rev-vdW-DF2 predicts that the reaction HI* → H* + I* on Ru(0001) precovered with 1.3 PhEt per nm² (1.59 nm² cell, PhEt: ethylbenzene) (remark: this method missed its lab check on clean surfaces' barriers; the clean surface's value is doubtful; the clean surface's cell may differ in width) has an energy of the transition state less that on the clean surface, both relative to the gas of 0.17 eV.